Formula	System	Theory	Remark	Result
chlorinated monoclinic HfO2(-111), with 2.3 terminal Cl and 6.9 bridging Cl per nm²	tetrakis(ethylmethylamido)hafnium adsorbed, 1.31 nm² cell	transition-state theory on optB88-vdW//r2SCAN+rVV10	not checked against measurements; includes the strain of a crowded layer	Arrhenius activation energy of molecular desorption (250 °C) 0.94 eV; log10 of the rate constant of molecular desorption in s⁻¹ (150 °C) 7.9; log10 of the rate constant of molecular desorption in s⁻¹ (250 °C) 10.1; log10 of the rate constant of molecular desorption in s⁻¹ (350 °C) 11.5; log10 of the rate constant of molecular desorption in s⁻¹ (450 °C) 12.6
bare (100) face of TiN	H2 adsorbed on a full inhibitor layer of butanoic acid (bound by nPrCOOH → C4H7O2* + ½ H2; 5.6 per nm²), surface cell area 1.78 nm²	transition-state theory on r2SCAN+rVV10	this method missed its lab check on layers' densities and losses	log10 of the prefactor of molecular desorption in s⁻¹ (250 °C) 11.9; log10 of the rate constant of molecular desorption in s⁻¹ (150 °C) 12.5; log10 of the rate constant of molecular desorption in s⁻¹ (250 °C) 12.4; log10 of the rate constant of molecular desorption in s⁻¹ (350 °C) 12.3; log10 of the rate constant of molecular desorption in s⁻¹ (450 °C) 12.2